DFT results

Ru(0001) with a quarter monolayer of atomic oxygen adsorbed at hcp hollows in a (2×2) arrangement, surface Ru atom (bonded to 9 Ru, and to Cl of the adsorbate; 1.2 Å below the adsorbate-free surface's top heavy atom; one of 2 alike) beside intact adsorbed AlMeCl2, adsorbate coverage of 0.99 per nm² by RPBE ΔSCF on r²SCAN+rVV10 geometries (remark: its lab check passed, but had no case like this) => core-level Ru 3d5/2 binding energy (from the Fermi level, calibrated to one measured line) 279.63 eV, core-level Ru 3d5/2 binding-energy shift (relative to the substrate's own line) -0.36 eV
a shorted capacitor of wurtzite Zn0.67Mg0.33O (0001) between Mo-ended MoN(0001) electrodes, 8 cation planes thick, ordered alloy with zigzag chains of the rarer cation, NiAs-type MoN strained to fit the film, single domain by PBEsol with a finer k-mesh on r²SCAN+rVV10 geometries (remark: the same calculation in r2SCAN+rVV10 missed its lab check; an interface reacted; carriers spilled into the film in r2SCAN+rVV10, so barriers and fields reflect a pinned band edge, not the interface; includes any change in the interface's bonding) => change in the electron barrier on polarization switching (pointing away from the electrode minus toward it) 0.43 eV
HCHO(ads) → CH$_2$(ads) + O(ads) on Mo(110) at a C$_6$H$_6$ precoverage of 1.7 nm⁻², slab cell with a surface area of 1.75 nm² by harmonic transition-state theory on RPBE//rev-vdW-DF2 (remark: any barrier to entering the layer is left out) => log10 of the reaction probability per collision from the gas (300 °C, if the layer doesn't block it) 0.0
zinc-blende gallium(III) arsenide (F$\bar{4}$3m), arsenic vacancy paired with carbon incorporated on the arsenic sublattice (V$_{As}$–C$_{As}$), charge +1, spin 1/2, about Cs symmetry, nucleus: As with 4 Ga at 2.44 to 2.47 Å, 2.44 Å from the atom with the most spin by DD-PBE0 on HSE06 geometries (remark: this charge is never the stable one; the isotropic part lacks core polarization) => isotropic ⁷⁵As hyperfine coupling a 15.2 MHz, axial ⁷⁵As hyperfine coupling b (A∥ = a + 2b) 14.0 MHz
Ge/Si(001)-2×1 with its top layer made of Ge and nothing else adsorbed, reaction CH2* → CH* + H* (decomposition of an adsorbed fragment; the group's H moves to a surface Ge atom that is two bonds from its site) bridging the two atoms of one dimer (Ge and Ge), A$_{cell}$ = 2.36 nm² by r²SCAN+rVV10 => length of the new H-Ge bond in the product 1.54 Å
bare InAs(110), surface In atom (bonded to 3 As, and to C of the adsorbate; 0.1 Å below the adsorbate-free surface's top heavy atom) beside the adsorbed product of the step InMe3 → InMe2* + Me*, coverage 0.64 per nm² by r²SCAN+rVV10 (remark: the product may have lower forms) => shortest bond length In-As 2.64 Å, longest bond length In-As 2.76 Å, bond length In-C (to the adsorbate) 2.17 Å
unfunctionalized AlN(10$\bar{1}$0), ordered monolayer of the sulfonic acid C8H18O3S (R-SO3H → RSO3* + H*, R = octyl, H* on a surface anion), coverage 3.24 molecules nm⁻², 1 per surface cell by BEEF-vdW on rev-vdW-DF2 geometries (remark: not checked against measurements) => reaction energy per molecule (from the uncoated surface and the gas, negative if favourable) -5.26 eV
A-lanthanum(III) oxide, oxygen vacancy paired with aluminum incorporated on the lanthanum sublattice (V$_{O}$–Al$_{La}$), charge -1, spin 1/2, on the O site with 4 La at a mean 2.39 Å, about Cs symmetry, nucleus: Al with 3 O at 1.84 to 1.86 Å, part of the defect, 3.93 Å from the atom with the most spin by DD-PBE0 on HSE06 geometries (remark: the isotropic part lacks core polarization) => isotropic ²⁷Al hyperfine coupling a 4.50 MHz, axial ²⁷Al hyperfine coupling b (A∥ = a + 2b) 0.73 MHz
product complex of the gas-phase ligand exchange SiH2I2 + Al(N(CH3)2)3 → SiHI2N(CH3)2 + AlH(N(CH3)2)2, spin singlet by ωB97X-D3(BJ) => Si-H distance (bond that the reaction breaks) 3.63 Å, Si-H Mayer bond order (bond that the reaction breaks) 0.00, Al-N distance (bond that the reaction breaks) 1.98 Å, Al-N Mayer bond order (bond that the reaction breaks) 0.59, Si-N distance (bond that the reaction forms) 1.84 Å, Si-N Mayer bond order (bond that the reaction forms) 0.86
cubic zinc(II) selenide, germanium incorporated on the zinc sublattice (Ge$_{Zn}$), charge 0, atom: Zn with 4 Se at 2.44 to 2.45 Å, 4.1 Å from the defect by PBEsol ΔSCF on r²SCAN geometries (remark: such values missed their lab check, which had only other elements) => core-level Zn 2p binding-energy shift (relative to the perfect crystal) -0.01 eV
BCl$_2$⁻ formation by dissociative electron attachment to gas-phase BCl$_2$(hmds), with neutral hmds as co-fragment, hmds: bis(trimethylsilyl)amido by PBE0-D3(BJ)//ωB97X-D3(BJ) (remark: not checked against measurements) => thermochemical threshold energy at 0 K 4.30 eV
a-In-Zn-O (cation ratio In:Zn = 2:1), In atom (bonded to 5 O; 3.75 Å from the defect) at an O vacancy holding one H (charge +1; as H on metal; the missing O was bonded to 3 In and 1 Zn; nearest metals In at 1.9 Å, In at 2.3 Å, In at 2.3 Å, Zn at 2.7 Å and In at 3.3 Å) by r2SCAN meta-GGA (remark: not checked against measurements; a learned potential made the glass; without the cell's charged background, about 0.2 eV higher per unit of positive charge; with the core hole its sign may differ) => initial-state In 1s binding-energy shift (relative to its element's mean in the defect-free film) -0.22 eV, initial-state In 1s binding-energy shift (relative to the same atom without the defect) -0.07 eV
α-quartz SiO$_2$ (10$\bar{1}$0) slab, vicinal silanol coverage 7.6 nm⁻², etch step (*O)3Si(OH) + HF(g) + NH3(g) → (*O)3SiF + H2O(g) + NH3(g) (HF replacing OH, with NH3 as the proton's relay), A$_{cell}$ = 1.31 nm² by r²SCAN+rVV10 => length of the new Si-F bond in the product 1.58 Å
cubic yttrium(III) oxide, silicon incorporated on the yttrium sublattice paired with silicon incorporated on the yttrium sublattice (Si$_{Y}$–Si$_{Y}$), charge +2, C1 symmetry, local vibrational mode: the 2nd highest of 8 by r2SCAN meta-GGA => share of the mode's kinetic energy (on an O 1.66 Å from the defect's Si, the higher in share of 2 such) 0.34, share of the mode's kinetic energy (on the other of the defect's two Si) 0.34, share of the mode's kinetic energy (on an O 1.66 Å from the defect's Si, the lower in share of 2 such) 0.17, share of the mode's kinetic energy (on one of the defect's two Si) 0.09, share of the mode's kinetic energy (on an O 1.69 Å from the defect's Si) 0.04, angle of the motion from a ⟨110⟩ direction (for the other of the defect's two Si) 20 degrees
hydrogen diffusion along the Σ5 (210)[001] symmetric tilt grain boundary in fcc silver by RPBE (remark: the same calculation in r2SCAN missed its lab check) => energy of the substitutional H above the most stable state of H there 0.12 eV, energy of the interstitial H above the most stable state of H there 0.00 eV
4H-SiC (P63mc), Se on C's site, 4H polytype, charge 0, on the C site with 4 Si at 1.88 to 1.90 Å, atom: Si with 3 C at 1.86 Å, 1 Se at 2.47 Å and 3 Si at 2.50 to 2.51 Å, 2.5 Å from the defect by r2SCAN meta-GGA => Bader charge of Si (ground state) 1.98 e, change in the Bader charge of Si (from the perfect crystal) -0.76 e
amorphous In-Zn oxide (In:Zn = 1:3), O atom (neighbours Zn at 1.87 Å (which has 4 O), Zn at 1.88 Å (4 O), Zn at 1.93 Å (4 O); 2.94 Å from the defect) at an O vacancy (charge 0; the missing O was bonded to 2 In and 1 Zn; nearest metals In at 2.0 Å, In at 2.1 Å, Zn at 2.6 Å, Zn at 2.8 Å and Zn at 3.4 Å) by HSE06 on r²SCAN geometries (remark: such values missed their lab check; a learned potential made the glass; it may ionize in a larger cell) => quadrupole coupling C_Q of ¹⁷O 3.71 MHz, field-gradient asymmetry η 0.74
otherwise bare InP(110), reaction CH3* → CH2* + H* (decomposition of an adsorbed fragment; the group's H moves to a surface P atom that is three or more bonds from its site, and its C atom bonds to a surface In atom that is two bonds from its site) at two bonded surface atoms (In-CH3 and P-H), in-plane supercell area 1.47 nm² by r²SCAN+rVV10 (remark: this method missed its lab check on barriers) => activation barrier 2.88 eV, reverse barrier 0.92 eV
gas-phase abstraction MoH2(EtCp)2 + OH → MoH2(cyclo[C(CHCH3)CHCHCHCH])(EtCp) + H2O by ωB97X-D3(BJ) => activation entropy at 298 K and 1 bar (from separated reactants, doublet path) -143.8 J/(mol K), zero-point contribution to the activation enthalpy (from separated reactants, doublet path) -3.8 kJ/mol
aqueous cleavage of the Ge-Ge bond of Ge(OGeH3)3-GeH3 (a cluster model of germanium under its native oxide) by F⁻, plus 3 explicit H2O, etchant conc. 1 M, proceeding associatively by ωB97M-V/C-PCM//B3LYP-D4 (remark: this method missed its lab check; the vibrations don't confirm a saddle) => Gibbs energy of the third transition state relative to the separated reactants (Ge-O forms, 25 °C) 129.1 kJ/mol
the reaction SiHCl3* → SiHCl2* + Cl* on Si-terminated NbSi2(10-12) precovered with 3.9 N(CH3)2 per nm², 1.53 nm² cell by RPBE//rev-vdW-DF2 (remark: the barrier may be too low, as DFT didn't follow the whole path) => energy of the transition state relative to the gas-phase reactant 2.27 eV
reactant adduct in the vapor-phase ligand-exchange step Zr(CH$_3$)$_2$Cl$_2$ + Al(CH$_3$)$_3$ → Zr(CH$_3$)$_3$Cl + Al(CH$_3$)$_2$Cl, spin singlet by PBE0-D3(BJ)//ωB97X-D3(BJ) (remark: not checked against measurements) => enthalpy at 298 K relative to the separated reactants -82.0 kJ/mol
interstitial H near the interface of orthorhombic HfO2(100) on amorphous SiO2, 6.4 Å into the amorphous SiO2 from interface 1, bonded to 1 O at charge +1, bonded to 1 Si at charge -1 by HISS (remark: one site in one model; shallow levels aren't counted; its depth differs with its charge) => stable charge with the Fermi level at the VBM of orthorhombic HfO2 1 e, stable charge with the Fermi level at the CBM of orthorhombic HfO2 -1 e
P21/c Hf$_{0.5}$Zr$_{0.5}$O$_2$ with 3.12% of the cations replaced by La and 3.12% by P, cell and ions relaxed to zero stress, single Hf$_{15}$Zr$_{15}$LaPO$_{64}$ SQS cell by r2SCAN meta-GGA => mean static permittivity (at fixed strain) 19.9, lowest principal static permittivity (at fixed strain) 16.8, middle principal static permittivity (at fixed strain) 20.8, highest principal static permittivity (at fixed strain) 22.2